Q: What does r2SCAN+rVV10 give for a CsRbTlAsTe3(110) slab (P213)?
A: The surface energy per unit area is 0.3 J/m^2.

Q: What does r²SCAN give for a La3Ga5O12(100) slab (C2)?
A: The surface energy per unit area is 1.4 J/m^2.

Q: What does r²SCAN give for the (10-11) surface of VCr3Si (R3m) (remark: may be polar)?
A: The surface energy per unit area is 2.6 J/m^2.

Task: estimate the r²SCAN result for a PaCoPb(100) slab (F-43m) (nonmagnetic calculation).
Answer: surface energy per unit area 1.2 J/m^2

Q: What does r2SCAN+rVV10 give for the (11-1) surface of Cu2InAlSeS3 (P1)?
A: The surface energy per unit area is 0.7 J/m^2.

Task: estimate the r²SCAN result for a ZnAl3(210) slab (Pm-3m).
Answer: surface energy per unit area 1.0 J/m^2

Q: What does r²SCAN give for the (010) surface of ReRuOsB6 (Ama2)?
A: The surface energy per unit area is 2.8 J/m^2.

Q: What does r²SCAN give for a Cs2SnBr2F2(401) slab (Pnma)?
A: The surface energy per unit area is 0.1 J/m^2.

Q: What does r²SCAN give for the (212) surface of RuCd2Sb (P42/mnm)?
A: The surface energy per unit area is 1.0 J/m^2.

Task: estimate the r2SCAN+rVV10 result for a LiAgSe2(110) slab (P21/c) (remark: may be polar).
Answer: surface energy per unit area 0.4 J/m^2

Q: What does r2SCAN+rVV10 give for an InGa2S3(120) slab (Pnnm) (remark: may be polar)?
A: The surface energy per unit area is 0.7 J/m^2.

Task: estimate the r²SCAN result for a BaIr2Be2(101) slab (Fddd).
Answer: surface energy per unit area 1.2 J/m^2

Task: estimate the r2SCAN+rVV10 result for a TlGaAlI3(11-1) slab (P21/m) (remark: perhaps lowered by a distortion).
Answer: surface energy per unit area 0.3 J/m^2

Task: estimate the r²SCAN result for an Y4Si3H4Br4F10(010) slab (C2/m).
Answer: surface energy per unit area 0.3 J/m^2

Task: estimate the r2SCAN+rVV10 result for a Si(CN2)2(221) slab (Pn-3m) (remark: may be polar).
Answer: surface energy per unit area 1.3 J/m^2

Q: What does r2SCAN+rVV10 give for a Ba4HfAs4(100) slab (P-43n) (remark: may be polar)?
A: The surface energy per unit area is 0.7 J/m^2.